Computed values

Formula; Space group; Functional; Phonon cutoff energy [meV]
YPtAs; No. 194; PBEsol+SOC; 31
TiW7; P4/mmm; r2SCAN; 39